Computed values

| formula | symmetry | case | method | remark | g(EF), electronic density of states per atom at the Fermi level [states/(eV atom)] |
|---|---|---|---|---|---|
| tungsten disilicide (WSi₂) | I4/mmm | randomly distributed substitutional C on Si sites, concentration 5% on the silicon sublattice, 3.2 per 100 sites overall | r2SCAN on PBEsol geometries | many defects may have changed form on relaxing | 0.12 |